Simulation summary

amorphous phase of In-Ga-Zn-O with 1:1:2 cation stoichiometry, O atom (bonded to 1 Ga and 2 Zn at 1.80 to 1.92 Å), pristine structure from quench run 8 by LAK on r2SCAN geometries (remark: such values missed their lab check; a learned potential made the glass) => ¹⁷O NMR quadrupolar coupling parameter C_Q 4.34 MHz
trigonal ditantalum carbide (Ta₂C) (#164), Cd dopant on a Ta site (CdTa) by r2SCAN => Cd site moment, m(Cd) 0 μB, defect relaxation volume 3.1 Å³, minimum Cd-C distance 2.48 Å, minimum Cd-Ta distance 2.86 Å